Calculated properties

We ran revTPSS on In2CdSe4 (I-42m, tetragonal) (remark: doubtful: it includes the strain energy of another functional's geometry) and found that its energy of formation is -0.54 eV/atom.

We ran LDA on the (010) surface of gamma-Y2Si2O7 (P21/c) (16.2 Å film) and found that its ionization energy is 6.74 eV.

When AlAgAu(11-20) surface (R3m, rhombohedral) (5.9 Å thick) is calculated with RPBE, the density of states within about 0.2 eV of the Fermi level is 0.310 states/eV per atom.

When a neutral vacant Si site (VSi) in willemite-II Si3N4 (28-atom host supercell, Si-rich regime) is calculated with RPBE (remark: doubtful: it includes the strain energy of another functional's geometry), the defect formation energy is 9.52 eV.

When Fe substituting for Pt in PtMn (P4/mmm) (1 in 16) is calculated with GGA-PBEsol (remark: not the ground state), the density of states within about 0.4 eV of the Fermi level is 0.713 states/eV per atom, the spin polarisation near the Fermi level is -0.69 %, the net spin moment of the cell is 69.6 μB and the largest spin moment on one atom is 3.721 μB.

When the (11-20) surface of Mo3CrN4 (P-6m2) (7.0 Å film) is calculated with SevenNet-l3i5 (machine-learned potential), the surface energy is 1.97 J/m2.

We ran HSE06@PBE on Pb5S4Se(100) surface (C2/m, monoclinic) (12.3 Å thick) and found that its ionization energy is 5.22 eV.

When ZnMgCl4 (P-1, triclinic) is calculated with LDA, the volume is 20.5 Å³/atom.

We ran GGA-PBEsol on Ga4P3N (Cm) (remark: doubtful: it relaxed to a cell whose proportions differ from the given one's by over 8%) and found that its volume is 17.8 Å³/atom.

When Ti substituting for Y in Y2Ge2O7 (C2/m) (1 in 6) is calculated with GGA-PBEsol, the lattice constant a is 6.883 Å, the lattice constant b is 8.955 Å, the lattice constant c is 4.916 Å, the mean distance from the doped site to its 6 nearest neighbours is 2.064 Å and the change in volume per atom is -3.485 %.

We ran RPBE on the (11-20) surface of ZnSnN2 (P3m1) (5.1 Å film) and found that its electron affinity is 4.67 eV.

When NbAs(100) surface (I41md, tetragonal) (5.2 Å thick) is calculated with GGA-PBEsol, the mean distance to the nearest neighbour is 2.544 Å, the distance between the film's outermost nuclei is 3.578 Å and the shortest distance between two atoms is 2.447 Å.